{"formula": "monoclinic AmI₂·2H₂O", "sg": "C2/c, no. 15", "xc": "DFT (r2SCAN)", "Am 6d electron count per atom (filled states)": 0.9, "occupied Am 6d band centre relative to the VBM [eV]": -4.83, "Am 5f electron count per atom (filled states)": 7.0, "occupied Am 5f band centre relative to the VBM [eV]": -0.14, "O 2p electron count per atom (filled states)": 4.9, "occupied O 2p band centre relative to the VBM [eV]": -8.40}